First-principles data

When an Er dopant on a Cd site in zinc-blende CdS [F-43m] is calculated with DD-RSH-CAM, the nearest-neighbour Er–S distance, charge state +1 is 2.60 Å and the Er displacement from the ideal lattice site, charge state +1 is 0.04 Å.
We ran HSE06 on an Er dopant on a Mo site in 2H-MoS2 [P63/mmc] and found that its nearest-neighbour Er–S distance, charge state -1 is 2.56 Å, its Er displacement from the ideal lattice site, charge state -1 is 0.02 Å, its nearest-neighbour Er–S distance, charge state -2 is 2.56 Å and its Er displacement from the ideal lattice site, charge state -2 is 0.01 Å.